formula; space group; theory; net magnetization [μ_B/atom]
GdRuBeB3; Cmmm, No. 65; r2SCAN meta-GGA; 1.14
MgAgSn; F-43m, No. 216; r2SCAN meta-GGA; 0.00
K3PdBi; Cmcm, No. 63; r2SCAN meta-GGA; 0.00
Na2CaSe2; Pbcn, No. 60; r2SCAN+rVV10; 0.00